La8Pt5AuPb2 (Fmm2); hybrid DFT (HSE06); theoretical bandgap energy: 0.00 eV